Task: estimate the GGA-PBEsol result for a La₃Ni₃Ge₂(010) slab (space group Cmcm, #63) (10.3-Å-thick slab).
Answer: surface energy per unit area 0.86 J/m^2

Q: What does r²SCAN give for a TiNb₂(110) slab (space group I4/mmm, #139) (11.5-Å-thick slab)?
A: The surface energy per unit area is 2.06 J/m^2.

Q: What does r2SCAN+SOC give for an Y₅Au₄Al(110) slab (space group P4/mmm, #123) (5.0-Å-thick slab)?
A: The surface energy per unit area is 1.10 J/m^2.

Q: What does N12 give for a MgRh₄Zn₃(11-20) slab (space group R-3m, #166) (10.6-Å-thick slab) (remark: doubtful: it includes the strain energy of another functional's geometry)?
A: The surface energy per unit area is 1.83 J/m^2.